First-principles data

## monoclinic IrCoNi<sub>2</sub>Si<sub>4</sub> (Pm, monoclinic), +3% biaxial strain parallel to (001)
PBEsol results
DOS within ~0.2 eV of E<sub>F</sub>: 0.394 states/eV per atom
strain energy per atom: 21.36 meV atom⁻¹
⟨σ<sub>∥</sub>⟩ (tension positive): 8.867 GPa

## Hg2MoO4 (I4/mmm)
PBE results
DOS within ~0.2 eV of E<sub>F</sub>: 0.411 states/eV per atom

## tetragonal Ti<sub>2</sub>Ru<sub>4</sub>RhAl<sub>3</sub> (P4mm, tetragonal)
PW91 results
DOS within ~0.2 eV of E<sub>F</sub>: 0.470 states/eV per atom

## NaPb3 (P4/mmm)
LDA results
remark: doubtful
DOS within ~0.2 eV of E<sub>F</sub>: 0.457 states/eV per atom
mean carrier speed at the Fermi energy: 6.332 10⁵ m/s